Simulation summary

ordered NbS$_{1.5}$Se$_{0.5}$ (P$\bar{3}$m1)
functional: PBE+D3(BJ)
E$_{rel}$ (reference: P$\bar{6}$m2 ordering, 15% unlike pairs): -3.142 meV per atom